First-principles data

| compound | symmetry | system | theory | remark | total spin moment m_s of the cell [μB] | largest single-site spin moment (m_max) [μB] |
|---|---|---|---|---|---|---|
| Al2AsSb | P3m1 | neutral As vacancy (site 1 of 2), 32-atom cell | GGA-PBEsol | doubtful | 0.327 | 0.024 |